Computed values

Ta5Rh4Pd (101) surface (space group P4/mmm), 8.4 Å thick film by DFT (PBEsol) → work function 4.2 eV
Sn2S3, P substituting for S (2-fold site) in a sheet, 1 in 18 by r²SCAN+D3(BJ) → work function 5.3 eV